DFT results

With hybrid DFT (HSE06), we obtain for the O vacancy in lanthanum zirconium oxide pyrochlore (site 48f at 0.42 0.12 0.12) (remark: further charges may be stable) a transition level ε(2+/+) measured from the VBM of 3.76 eV, a transition level ε(2+/+) measured down from the CBM of 1.84 eV, a transition level ε(+/0) measured from the VBM of 4.35 eV, a transition level ε(+/0) measured down from the CBM of 1.25 eV, a transition level ε(0/-) measured from the VBM of 4.66 eV and a transition level ε(0/-) measured down from the CBM of 0.94 eV.

With r²SCAN+U, we obtain for a random alloy of BiAl₀.₂₅Fe₀.₇₅O₃ (R3c) an alloy mixing energy E_mix of 9.6 meV atom⁻¹, an interaction parameter Ω of 0.256 eV per shared site, a total spin moment per atom of 0.00 μB/atom, a theoretical density of 8.31 g/cc and a (V − V_Vegard)/V_Vegard of 0.4 %.

Calculations on the (110) surface of Cr3Pt (Pm-3n) (ending in Cr over Cr and Pt) with DFT (r2SCAN) yield a WF of 4.05 eV.

Calculations on a Tb substitutional on Ca in calcium gallium nitride (Ca₃Ga₂N₄) (C2/c) (site 4e at 0 0.1 0.25, in the growth that favours it most) with r²SCAN with HSE06 band edges yield a ΔE_f(q = +1) with the Fermi energy at the VBM of -0.76 eV and a ΔE_f(q = -1) with the Fermi energy at the VBM of 4.94 eV.

Calculations on a Ba substitutional on Cs in cesium aluminum antimonide (Cs₃Al₂Sb₃) (P2₁/m) (site 2e at 0.96 0.25 0.6, in the growth that favours it most) with r²SCAN+rVV10 with HSE06 band edges (remark: further charges may be stable) yield a ΔE_f(q = +1) with the Fermi energy at the VBM of -0.19 eV, a ΔE_f(q = 0) with the Fermi energy at the VBM of 1.02 eV and a ΔE_f(q = -1) with the Fermi energy at the VBM of 2.56 eV.

Calculations on the (001) surface of Ni5InP (P4/mmm) (ending in NiIn over 2 Ni) with DFT (r2SCAN) yield a WF of 4.40 eV.

Calculations on the (001) surface of Fe2AlB2 (Cmmm) (ending in half a plane of Fe over AlB2) with DFT (r2SCAN) yield a sphere-integrated magnetisation of the outermost iron atoms of 2.31 μ_B.

With r²SCAN+rVV10 with HSE06 band edges, we obtain for O on As's site in K3AlAs2 (P-1) (site 2i at 0.37 0.28 0.65, in the growth that favours it most) (remark: further charges may be stable) a defect formation energy at mid-gap of 0.66 eV.

With r²SCAN+rVV10 with HSE06 band edges, we obtain for a Fe interstitial defect in galena (lead sulphide) (remark: further charges may be stable) a number of unpaired electrons per defect of charge +3 of 5, a number of unpaired electrons per defect of charge +2 of 4 and a number of unpaired electrons per defect of charge +1 of 3.

With r²SCAN+rVV10, we obtain for the (011̄1) surface plane of dicesium cerium hexachloride (P3̄m1) (terminated by 2 Cl over Cl) a surface energy γ of 0.18 J m⁻².

With r²SCAN+rVV10 with HSE06 band edges, we obtain for the As vacancy in ordered InAs₀.₇₅P₀.₂₅ (P4̄3m) (in the growth that favours it most) (remark: further charges may be stable) a ΔE_f(q = +3) with the Fermi energy at the VBM of 1.67 eV, a ΔE_f(q = +2) with the Fermi energy at the VBM of 1.82 eV, a ΔE_f(q = +1) with the Fermi energy at the VBM of 1.53 eV, a ΔE_f(q = -1) with the Fermi energy at the VBM of 2.66 eV and a ΔE_f(q = -2) with the Fermi energy at the VBM of 4.23 eV.

With PBE0, we obtain for a Ge substitutional on Zr in monoclinic zirconium oxide (P2₁/c) a metastable transition level ε(0/-) measured from the VBM of 4.35 eV and a metastable transition level ε(-/2-) measured from the VBM of 3.84 eV.

With r²SCAN with HSE06 band edges, we obtain for a H interstitial defect in zinc rhodium fluoride (ZnRhF₅) (C2/c) (in the growth that favours it most) a ΔE_f(q = +1) with the Fermi energy at the VBM of -0.96 eV, a ΔE_f(q = 0) with the Fermi energy at the VBM of 1.05 eV and a ΔE_f(q = -1) with the Fermi energy at the VBM of 4.07 eV.

With DFT (r2SCAN), we obtain for the (01-12) surface of 21R-SiC (R3m) (ending in Si over C, Si, C and Si and, on the other side, ending in C over Si and C) a surface energy averaged over both terminations of 3.56 J m⁻² and an average isotropic surface stress (positive = tensile) of -0.6 N/m. In experiments on SiC (phase not stated), the mean surface energy is 2.8 J/m² (ceramic).

Calculations on Se on P's site in RuSi4P4 (P1) (site 1a at 0.34 0.23 0.76) with hybrid DFT (HSE06) yield a transition level ε(+/-) measured from the VBM of 1.87 eV and a transition level ε(+/-) measured down from the CBM of 0.37 eV.

With DFT (r2SCAN), we obtain for the (110) surface plane of rutile-type iridium dioxide (terminated by O over Ir₂O₂) a surface energy γ of 1.78 J m⁻².

With hybrid DFT (HSE06), we obtain for Ca on Al's site next to Li on Al's site in wurtzite AlN (P63mc) (remark: shallow levels aren't counted) a lowest stable net charge of -3 e.

Calculations on the (001) surface plane of magnesium gallium vanadium oxide (MgGaVO₄) (Imma) (terminated by 2 O over 2 Mg, from the bulk band edges) with r²SCAN+U yield an electron affinity χ of 3.45 eV.

With DFT (r2SCAN), we obtain for interstitial Ga diffusion in boron nitride (P6₃/mmc) (hexagonal, charge state +1) a barrier to migration along the (0 0 1) plane of 0.22 eV.

Calculations on the La vacancy in lanthanum copper oxyselenide (P4/nmm) (in the growth that favours it most) with r²SCAN with HSE06 band edges (remark: further charges may be stable) yield a ΔE_f(q = -3) with the Fermi energy at the VBM of 3.64 eV.

With r²SCAN+rVV10 with HSE06 band edges, we obtain for a H interstitial defect in In₂Te₂Se (Cc) a transition level ε(+/-) measured from the VBM of 1.32 eV and a transition level ε(+/-) measured down from the CBM of 0.36 eV.

Calculations on a complex of a C substitutional on Al and a Ti substitutional on Al in α-aluminium oxide (R3̄c) with hybrid DFT (HSE06) (remark: C_Al–Ti_Al(0) has rearranged away from the named sites) yield a pairing energy ((C_Al–Ti_Al) (q = 0) formed from C_Al (q = 0) + Ti_Al (q = 0), energy cost of separating the pair) of 1.32 eV.

Calculations on a random alloy of Bi₂Te₂Se₀.₇₃₃S₀.₂₆₇ (R3̄m) with r²SCAN+rVV10 yield an alloy mixing energy E_mix of 1.5 meV atom⁻¹, an interaction parameter Ω of 0.039 eV per shared site, a theoretical density of 7.52 g/cc and a (V − V_Vegard)/V_Vegard of -0.2 %.

Calculations on the (001) surface plane of Y-Fe-Rh-Ga compound YFeRh₄Ga₂ (P4/mmm) (terminated by half a plane of YGa over 2 Rh) with DFT (r2SCAN) yield a Δz of surface Y (positive away from the slab center) of -0.13 angstrom and a Δz of surface Ga (positive away from the slab center) of -0.53 angstrom.

With r²SCAN+rVV10 with HSE06 band edges, we obtain for the Mg vacancy in Mg₃TeSe₂ (Cc) (site 4a at 0.03 0.41 0.02) a transition level ε(2+/0) measured from the VBM of 0.69 eV, a transition level ε(2+/0) measured down from the CBM of 2.56 eV, a transition level ε(0/-) measured from the VBM of 1.09 eV, a transition level ε(0/-) measured down from the CBM of 2.16 eV, a transition level ε(-/2-) measured from the VBM of 1.79 eV and a transition level ε(-/2-) measured down from the CBM of 1.45 eV.

Calculations on a Ni substitutional on Ca in strontium calcium telluride (SrCa₂Te₃) (Immm) (in the growth that favours it most) with r²SCAN+rVV10 with HSE06 band edges yield a defect formation energy at mid-gap of 1.69 eV.

With r²SCAN with HSE06 band edges, we obtain for N vacancy in Ca3AlN3 (P21/c) (site 4e at 0.34 0.07 0.68) a transition level ε(0/-) measured from the VBM of 3.38 eV and a transition level ε(0/-) measured down from the CBM of 0.26 eV.

With DFT (r2SCAN), we obtain for the (001) surface plane of scandium indium sulfide (Sc₆InS₄) (Cmcm) (terminated by half a plane of Sc over S) a surface energy γ of 1.14 J m⁻².

With r²SCAN with HSE06 band edges, we obtain for the Au vacancy in gold tin phosphide (Au₃SnP₇) (P2₁/m) (site 2e at 0.07 0.25 0.32, in the growth that favours it most) a defect formation energy at mid-gap of 0.40 eV.

Calculations on V_F migration in Na₂MgAlF₇ weberite (ion charge: -1, path: the easiest that leads in all three directions) with r²SCAN on a learned potential's paths yield a migration barrier E_m for 3D percolation of 0.47 eV.

With DFT (r2SCAN), we obtain for a random alloy of CuBS1.25Se0.75 (I-42d) a ΔE_f of -0.34 eV per atom.

With DFT (r2SCAN), we obtain for a complex of a Hf substitutional on Si and the O vacancy in alpha-quartz silicon dioxide (remark: Hf_Si–v_O(+2) may not be converged) a pairing energy ((Hf_Si–V_O) (q = +2) formed from Hf_Si (q = 0) + V_O (q = +2), energy cost of separating the pair) of 1.62 eV.